DFT results

reaction Mo(CH2CHCH2)Cp(CO)2(g) + 23/3 O3(g) → Mo(s) + 10 CO2(g) + 5 H2O(g) by r2SCAN+rVV10//rev-vdW-DF2 (remark: this method missed its lab check, putting depositions too far uphill) → reaction energy (electronic) -61.83 eV, reaction free energy at 200 °C with each gas at 1 bar -65.50 eV, reaction free energy at 300 °C with each gas at 1 bar -66.35 eV, reaction free energy at 400 °C with each gas at 1 bar -67.18 eV